When KMnO₄ in Pnma is calculated with r2SCAN meta-GGA, the net magnetic moment is 0.00 μB/atom.
We ran r2SCANh on orthorhombic NaLi<sub>3</sub>SiS<sub>4</sub> in Aea2 and found that its net magnetic moment is 0.00 μB/atom.